DFT results

amorphous SiO2 with 4.1 Si-CH3 per nm², C atom (in C11H20O2; bonded to 4 C; one of 2 alike) of reacted 2,2,6,6-tetramethyl-3,5-heptanedione (enol) (turned into C12H23O2 (with CH3 from the slab, on Si)), coverage 0.34 per nm²; r2SCAN ΔSCF on r2SCAN+rVV10 geometries (remark: not checked against measurements; one small patch, and a learned potential made the glass; other products may be lower); core-level C 1s binding-energy shift (relative to C bonded to 4 C in gaseous Hthd, 1.51, 1.53, 1.54 and 1.54 Å from its heavy neighbours) -1.24 eV; initial-state part of the C 1s shift (relative to C bonded to 4 C in gaseous Hthd, 1.51, 1.53, 1.54 and 1.54 Å from its heavy neighbours) -0.60 eV; final-state (screening) part of the C 1s shift (relative to C bonded to 4 C in gaseous Hthd, 1.51, 1.53, 1.54 and 1.54 Å from its heavy neighbours) -0.64 eV